Simulation summary

When monoclinic Hf0.5Zr0.5O2 (P21/c) alloyed with C at 12.5% of the metal sites (0 GPa, Hf14Zr14C4O64 quasirandom supercell, single configuration) is calculated with r2SCAN meta-GGA (remark: not checked against measurements), the shortest pseudocubic lattice parameter is 5.141 Å, the intermediate pseudocubic lattice parameter is 5.203 Å and the max(a_pc, b_pc, c_pc) is 5.343 Å.